Computed values

1. tetragonal Al5P2As3 (space group I-4m2, #119): DFT (r2SCAN) hole mass (harmonic mean over directions) 0.305 m_e
2. orthorhombic Ga2In3As5 (space group Imm2, #44): DFT (r2SCAN) (remark: doubtful: the gap is so narrow that the bands may be inverted) hole mass (harmonic mean over directions) 0.054 m_e
3. CsKRb2Zr2F12 (space group P3m1): DFT (r2SCAN) (remark: doubtful) hole mass (harmonic mean over directions) 7.755 m_e
4. monoclinic Hf3Sn4GeN8 (space group Pm, #6): mBJ hole mass (harmonic mean over directions) 0.645 m_e
5. GeSnSi2O8 (space group Pmmm): DFT-PBE hole mass (harmonic mean over directions) 1.535 m_e, energy of mixing from GeSi3O8 and GeSn3O8 in the Pmmm structure 120.1 meV/atom
6. rhombohedral Sb2STe2 (space group R3m, #160): PBE+D3(BJ) hole mass (harmonic mean over directions) 0.181 m_e, shear modulus (Hill average) 25.29 GPa, Young's modulus (Hill average) 63.06 GPa, elastic constant C11 85.45 GPa, elastic constant C12 26.42 GPa
7. rhombohedral LuAP (space group R32, #155): DFT (LDA) hole mass (harmonic mean over directions) 1.609 m_e
8. monoclinic IrCoCl6 (space group C2, #5): DFT (LDA) hole mass (harmonic mean over directions) 1.912 m_e
9. 2H-WSSe, 2D form, 2-layer slab: PBE+D3(BJ) hole mass (harmonic mean over directions) 1.062 m_e
10. α-GeSe (space group Pnma): DFT (LDA) (remark: doubtful) hole mass (harmonic mean over directions) 0.250 m_e
11. monoclinic GaIn3Cd2S8 (space group C2, #5): DFT-PBEsol hole mass (harmonic mean over directions) 0.437 m_e, energy of mixing from CdIn2S4 and CdGa2S4 in the Ama2 structure 2.471 meV/atom
12. monoclinic Al2Ga2Sb3As (space group Cm, #8): DFT-PBE (remark: doubtful: the gap is so narrow that the bands may be inverted) hole mass (harmonic mean over directions) 0.077 m_e
13. SrCaBr2Cl2 (space group R3m): DFT-PBE hole mass (harmonic mean over directions) 0.979 m_e
14. SiO2 (space group P6222): DFT (r2SCAN) (remark: doubtful) hole mass (harmonic mean over directions) 2.960 m_e
15. Bi3ScS2Se2Te2, 2D form: DFT-PBEsol (remark: doubtful) hole mass (harmonic mean over directions) 0.696 m_e
16. AlF3 (space group Pm-3m): vdW-DF-cx (remark: doubtful) hole mass (harmonic mean over directions) 2.262 m_e